DFT results

At the PBE+D3(BJ) level, a (0001)-oriented corundum-type In₂S₃ surface (5.9 Å film) shows an E_vac − E_CBM of 4.61 eV. According to DFT (PBEsol), MgZnF4 in P-421m has a calculated Eg of 4.57 eV. According to rev-vdW-DF2, ordered W₀.₅Mo₀.₅SSe in P6̄m2 has a bulk modulus B0 of 55 GPa. At the DFT (PBEsol) level, the (11-20) surface of wurtzite GaP in P63mc (9.6 Å film) shows an average nearest-neighbor distance of 2.327 Å, a film thickness measured between the outermost atomic centers of 8.012 Å and a closest atom–atom distance of 2.291 Å.